Computed values

We ran HSE06 on RbPN2 (Fd-3m) and found that its volume is 13.0 Å³/atom. We ran r²SCAN on Ti3Al5 (Pmm2) and found that its density of states within about 0.2 eV of the Fermi level is 0.824 states/eV per atom. We ran r²SCAN on NbHfVC3 (P-3m1) and found that its density is 9.133 g/cm³, its mean distance to the nearest neighbour is 2.192 Å, its lattice constant a is 3.144 Å, its lattice constant c is 15.22 Å and its mean distance from the Nb site to its 6 nearest neighbours is 2.224 Å. When B4P3N (Imm2) is calculated with GW (G0W0 from HSE06), the theoretical smallest direct gap is 1.479 eV. We ran PET-MAD-S 1.6 (machine-learned potential) on Ge3S3Se2Te (P3m1) (remark: doubtful: it includes the strain energy of another functional's geometry) and found that its formation energy is -0.16 eV/atom. We ran HISS on Mo2WVSi8 (P4/mmm) and found that its theoretical band gap is 0.00 eV. We ran GGA-PBEsol on NbTiSc2O7 (Cm) (remark: without LO-TO splitting) and found that its highest zone-center phonon is 798 cm-1. When LaScSe2 (R-3m) is calculated with GGA-PBEsol, the volume is 23.2 Å³/atom. We ran LDA (VWN) on Ga3Fe2 (P-3m1) and found that its density of states within about 0.2 eV of the Fermi level is 0.654 states/eV per atom, its spin polarisation near the Fermi level is -52.59 % and its largest spin moment on one atom is 1.902 μB. We ran r²SCAN on Al2Li2SSe3 (C2) and found that its theoretical band gap is 3.60 eV. We ran GGA-PBEsol on NaCrTiS4 (Cm) and found that its lowest optical phonon at the zone centre (negative if imaginary) is 29.88 cm⁻¹. When InAl2Co6Zr3 (Immm) is calculated with HISS, the magnetic moment is 0.79 μB/atom. When SnInZn4Zr6 (I4/mmm) is calculated with GGA-PBEsol, the density of states within about 0.4 eV of the Fermi level is 0.742 states/eV per atom, the shear modulus (Hill average) is 49.15 GPa, the Young's modulus (Hill average) is 128.3 GPa, the highest zone-centre vibration of the computed cell is 234.7 cm⁻¹, the energy of mixing from Zr3Zn2In and Zr3Zn2Sn in the P4/mmm structure is -8.594 meV/atom and the Poisson's ratio (Hill average) is 0.305. When AlNaS2 (I-4m2) is calculated with GGA-PBEsol, the static dielectric constant is 11.9. We ran HISS on Ti3Ni (Pm-3n) and found that its density of states within about 0.2 eV of the Fermi level is 0.774 states/eV per atom. When Pt2HfSe6 (P-3m1) (8 GPa) is calculated with r2SCAN+rVV10, the theoretical band gap is 0.00 eV. We ran PBE0-1/3 on K3RbSeSO6 (P3m1) (remark: doubtful: it includes the strain energy of another functional's geometry) and found that its energy of mixing from K4SeSO6 and Rb4SeSO6 in the P3m1 structure is 20.77 meV/atom. We ran HSE06 on Mn6Co3MgO16 (P3m1) (remark: not the ground state) and found that its volume is 10.2 Å³/atom. We ran PET-OMat-S (machine-learned potential) on ZnTl2 (I4/mcm) and found that its shear modulus (Hill average) is 9.36 GPa, its Young's modulus (Hill average) is 25.44 GPa, its elastic constant C11 is 42.74 GPa, its elastic constant C12 is 24.99 GPa, its elastic constant C13 is 23.44 GPa and its elastic constant C33 is 42.18 GPa. We ran r2SCAN+D3(BJ)-ATM on Al3Ag2CuS6 (C2) and found that its electron effective mass is 0.25 m_e. We ran r²SCAN on AuCs2I (R-3m) and found that its lowest optical phonon at the zone centre (negative if imaginary) is 40.06 cm⁻¹. When SrCaAuSb (F-43m) is calculated with GGA-PBEsol, the bulk modulus is 47 GPa. When Ru2Nb2VTa3 (Fmmm) is calculated with GGA-PBEsol, the bulk modulus is 235 GPa. When Mg4GeSe5 (I4/m) is calculated with HSE06 (remark: doubtful: the k-points may have missed a band edge, or a crossing of bands), the theoretical band gap is 1.59 eV. We ran GGA-PBEsol on WV3Si2 (Fmm2) and found that its formation energy is -0.42 eV/atom. When YLi2RbCl6 (R-3) is calculated with r²SCAN, the lowest optical phonon at the zone centre (negative if imaginary) is 48.48 cm⁻¹, the mean electronic relative permittivity is 2.402, the long-wavelength refractive index (mean over directions) is 1.550 and the birefringence (extraordinary less ordinary index) is -0.086. We ran SevenNet-l3i5 (machine-learned potential) on MgLaCuZn (F-43m) (remark: without LO-TO splitting) and found that its highest zone-center phonon is 184 cm-1. When Hg3CdBeTe5 (P1) is calculated with GGA-PBEsol, the highest zone-centre vibration of the computed cell is 423.4 cm⁻¹ and the energy of mixing from BeCd4Te5 and BeHg4Te5 in the I-4 structure is 1.421 meV/atom. We ran PET-MAD-S 1.6+D3(BJ) (machine-learned potential) on Zn2MgS2Te (P3m1) and found that its bulk modulus is 60 GPa. We ran r²SCAN on Ba4Te3S (Pm-3m) and found that its formation energy is -2.14 eV/atom. We ran HSE06 on Au3HgTa4Zr4 (I4mm) and found that its theoretical band gap is 0.00 eV. We ran r²SCAN on InSeS (P21/c) and found that its volume is 26.6 Å³/atom.